Calculated properties

RuAl6 [Cmcm], Cr substituting for Ru, 1 in 4; HSE03+SOC; D(E) averaged from about 0.4 eV below to about 0.4 eV above EF: 0.225 states/eV per atom
ZrVTe4 [P2/m, no. 10], two-dimensional (2D) nanosheet, 1 layer; HSE06+D3(BJ); net magnetization: 0.3 μ_B/atom
Sr2CaLaIr [P4/mmm, no. 123], V_Ir× defect, 30-atom cell; r²SCAN+SOC; D(E) averaged from about 0.4 eV below to about 0.4 eV above EF: 0.895 states/eV per atom
K2NaNbSe4, thin (100)-oriented layer, about 12 Å thick (on the ordered crystal's own axes), with S for the outermost Se; TM (remark: doubtful: the cell isn't fully relaxed); ionisation energy: 5.5 eV